Crystal  Symmetry  expt.  Functional  Result
Rb2S5  P212121, no. 19  -  r2SCAN+rVV10 shifted to the HSE06 gap  refractive index at 589 nm (along a) 2.29; refractive index at 589 nm (along b) 2.16; refractive index at 589 nm (along c) 2.16
RbCa2NpO6  R3, no. 146  -  r2SCAN shifted to the HSE06 gap  refractive index at 589 nm (across c) 1.99; refractive index at 589 nm (along c) 1.97
C13H14FNO2S2Si  P-1, no. 2  -  r2SCAN+rVV10 shifted to the HSE06 gap  refractive index at 589 nm (at 42° from b) 1.60; refractive index at 589 nm (at 14° from a) 1.89; refractive index at 589 nm (at 34° from c) 1.98
Fr2KI3  P-3m1  -  r2SCAN+rVV10 shifted to the HSE06 gap  refractive index at 589 nm (across c) 1.76; refractive index at 589 nm (along c) 1.78
K3PaSn2Te6  C2/m, no. 12  -  r2SCAN+rVV10 shifted to the HSE06 gap  refractive index at 589 nm (perpendicular to the ab plane) 2.79; refractive index at 589 nm (along a) 4.03; refractive index at 589 nm (along b) 4.07
gypsum (CaSO4·2H2O)  -  refractive index 1.52 (gypsum, at 589 nm, single value)  r2SCAN+rVV10 shifted to the HSE06 gap  refractive index at 589 nm (nearly perpendicular to the bc plane) 1.56; refractive index at 589 nm (along b) 1.57; refractive index at 589 nm (at 8° from c) 1.57
LaMg2MnH8  P-3m1, no. 164  -  r2SCAN shifted to the HSE06 gap  refractive index at 589 nm (across c) 2.42; refractive index at 589 nm (along c) 2.74
Ca2CrVO6  P21/c, no. 14  -  r2SCAN+U shifted to the HSE06 gap  refractive index at 589 nm (along a) 2.90; refractive index at 589 nm (along b) 2.92; refractive index at 589 nm (perpendicular to the ab plane) 2.96
BaIn2CrF8  P-1, no. 2  -  r2SCAN+U shifted to the HSE06 gap  refractive index at 589 nm (at 29° from a) 1.63; refractive index at 589 nm (at 44° from b) 1.64; refractive index at 589 nm (nearly perpendicular to the ab plane) 1.72
AcBiOS2  P4/nmm, no. 129  -  r2SCAN shifted to the HSE06 gap + SOC  refractive index at 589 nm (across c) 4.11; refractive index at 589 nm (along c) 3.05
Te2SO4F6  P212121  -  r2SCAN shifted to the HSE06 gap  refractive index at 589 nm (along a) 1.65; refractive index at 589 nm (along b) 1.70; refractive index at 589 nm (along c) 1.72
CsCO  I4/mmm, no. 139  -  r2SCAN shifted to the HSE06 gap  refractive index at 589 nm (across c) 1.71; refractive index at 589 nm (along c) 2.04
MgB9N  R-3m, no. 166  -  r2SCAN shifted to the HSE06 gap  refractive index at 589 nm (across c) 2.71; refractive index at 589 nm (along c) 2.82
SrO2  P42/mnm, no. 136  -  r2SCAN shifted to the HSE06 gap  refractive index at 589 nm (across c) 1.74; refractive index at 589 nm (along c) 1.67
Rb3Ca(AsO4)2  C2/m, no. 12  -  r2SCAN shifted to the HSE06 gap  refractive index at 589 nm (along b) 1.66; refractive index at 589 nm (at 21° from c) 1.68; refractive index at 589 nm (at 29° from a) 2.31
Na2CaHgSb2  Pmc21, no. 26  -  r2SCAN+rVV10 shifted to the HSE06 gap  refractive index at 589 nm (along a) 3.98; refractive index at 589 nm (along b) 4.42; refractive index at 589 nm (along c) 4.58
RbAmPS4  P21/m, no. 11  -  r2SCAN+rVV10 shifted to the HSE06 gap  refractive index at 589 nm (at 31° from c) 2.39; refractive index at 589 nm (along b) 2.62; refractive index at 589 nm (at 11° from a) 2.82
Rb2MnU3O11  R-3c, no. 167  -  r2SCAN+U shifted to the HSE06 gap  refractive index at 589 nm (across c) 2.25; refractive index at 589 nm (along c) 2.22
YNiPuO6  P-31c, no. 163  -  r2SCAN+U shifted to the HSE06 gap  refractive index at 589 nm (across c) 2.56; refractive index at 589 nm (along c) 2.38
RbVSe2  Fddd, no. 70  -  r2SCAN+rVV10 shifted to the HSE06 gap  refractive index at 589 nm (along a) 2.55; refractive index at 589 nm (along b) 2.25; refractive index at 589 nm (along c) 2.13
GaSiAsTe  P3m1  -  r2SCAN+rVV10 shifted to the HSE06 gap  refractive index at 589 nm (across c) 3.69; refractive index at 589 nm (along c) 3.61
C17H40N8O10  C2  -  r2SCAN+rVV10 shifted to the HSE06 gap  refractive index at 589 nm (at 12° from a) 1.56; refractive index at 589 nm (along b) 1.60; refractive index at 589 nm (at 22° from c) 1.64
Na2TlUCl6  R3, no. 146  -  r2SCAN+U shifted to the HSE06 gap  refractive index at 589 nm (across c) 1.80; refractive index at 589 nm (along c) 1.79
PmTb4N5  I4/m  -  r2SCAN shifted to the HSE06 gap  refractive index at 589 nm (across c) 2.84; refractive index at 589 nm (along c) 2.83
CrO3  P21/c  CrO3 (Ama2): refractive index 1.874 (film, at 564 nm)  r2SCAN+rVV10 shifted to the HSE06 gap  refractive index at 589 nm (along c) 2.21; refractive index at 589 nm (along b) 2.24; refractive index at 589 nm (perpendicular to the bc plane) 2.30
SrMgSbBr  R-3m, no. 166  -  r2SCAN+rVV10 shifted to the HSE06 gap  refractive index at 589 nm (across c) 2.82; refractive index at 589 nm (along c) 2.68
LaRuO4F  C2/m, no. 12  -  r2SCAN shifted to the HSE06 gap  refractive index at 589 nm (along b) 1.92; refractive index at 589 nm (at 8° from a) 2.09; refractive index at 589 nm (nearly perpendicular to the ab plane) 2.14
BaS2O7  P-1, no. 2  -  r2SCAN shifted to the HSE06 gap  refractive index at 589 nm (at 48° from b) 1.50; refractive index at 589 nm (at 37° from a) 1.51; refractive index at 589 nm (at 15° from c) 1.51
Sn2SeI2  R-3m  -  r2SCAN+rVV10 shifted to the HSE06 gap  refractive index at 589 nm (across c) 4.62; refractive index at 589 nm (along c) 4.04
C12H10N2S2  P21, no. 4  -  r2SCAN+rVV10 shifted to the HSE06 gap  refractive index at 589 nm (at 10° from a) 1.88; refractive index at 589 nm (along b) 1.89; refractive index at 589 nm (at 18° from c) 2.04
LiGa3I4  I4/mmm  -  r2SCAN+rVV10 shifted to the HSE06 gap  refractive index at 589 nm (across c) 3.23; refractive index at 589 nm (along c) 3.12
CsTeSe3  P21/c, no. 14  -  r2SCAN+rVV10 shifted to the HSE06 gap  refractive index at 589 nm (at 35° from a) 3.00; refractive index at 589 nm (along b) 4.00; refractive index at 589 nm (at 41° from c) 4.08